First-principles data

Calculations on Cr1 Pd9 V2 (space group #123) with r²SCAN + SOC yield a magnetocrystalline anisotropy energy per unit volume of 0.011 MJ/m³ and an E_MCA of 0.0040 meV per magnetic atom.
Calculations on electrons in the conduction band of ReO2F3 (rhenium dioxide trifluoride) (space group #14) with r²SCAN + SOC (remark: The electrons are so heavy that they may hop rather than move in bands, which the calculation assumes) yield a (PF/τ)_max (300 K) of 3.6 ×10¹⁰ W/(m K² s), a (PF/τ)_max (600 K) of 3.3 ×10¹⁰ W/(m K² s) and a (PF/τ)_max (900 K) of 3.0 ×10¹⁰ W/(m K² s).
Calculations on Au6 In1 Mn1 (space group #12) with r²SCAN + SOC yield an orbital moment of Mn with magnetisation in the [1 0 −0.90] direction of -0.003 Bohr magnetons and a Mn orbital moment for magnetization along the b axis of 0.001 Bohr magnetons.
Calculations on a substitutional C impurity at the N site (C_N) in Li3AlN2 (lithium aluminum nitride) (space group #206) (Wyckoff 24d, x = 0.22, y = 0, z = 0.25) with r²SCAN with HSE06 band edges yield a zero-phonon line for electron capture in charge state 0 of 2.08 eV.
Calculations on O6 Rb1 Sc1 Se2 (space group #186) with DFT-r2SCAN yield a per-axis rms displacement of Rb atoms from equilibrium at 298 K of 0.129 Å, a per-axis rms displacement of Sc atoms from equilibrium at 298 K of 0.095 Å, a per-axis rms displacement of Se atoms from equilibrium at 298 K of 0.093 Å and a per-axis rms displacement of O atoms from equilibrium at 298 K of 0.143 Å.
With r²SCAN with HSE06 band edges, we obtain for an O-site vacancy (V_O) in GaNbO4 (gallium niobate) (space group #12) (4i site at (0.14, 0, 0.02)) a (0/−1) defect level below the bottom of the conduction band of 0.94 eV, a (−1/−2) defect level above the top of the valence band of 4.87 eV and a (−1/−2) defect level below the bottom of the conduction band of 0.25 eV.
With DFT-r2SCAN, we obtain for the 197Au Mössbauer effect in Au1 Ca2 Rh4 Sb3 (space group #115) a quadrupole splitting ΔEQ of Au of -0.07 mm/s, an Au-site Vzz of -0.66 ×10²¹ V/m² and a gold electric field gradient (EFG) asymmetry parameter of 0.00.
With DFT-r2SCAN, we obtain for the 197Au Mössbauer effect in As2 Au1 Pd7 (space group #139) a quadrupole splitting ΔEQ of Au of 0.21 mm/s, an Au-site Vzz of 1.95 ×10²¹ V/m² and a gold electric field gradient (EFG) asymmetry parameter of 0.00.